Calculated properties

crystal; symmetry; case; functional; mean biaxial stress (tension positive) [GPa]
tetragonal hafnium dioxide; -; (001) in-plane biaxial strain of -3%; DFT (PBEsol); -20.30
Ge₂Ga₂Te₅; P-3m1, trigonal; (0001) in-plane biaxial strain of +1.6%; rev-vdW-DF2; 1.122